Formula  Symmetry  System  Method  Result
Sn2BiLiO6  R3  -  GGA-PBEsol  V/N 13 A^3/atom
SnSSe  P-3m1  +1.5% biaxial strain in (0001), no Poisson relaxation  r2SCAN+rVV10  m_e* 0.34 m_e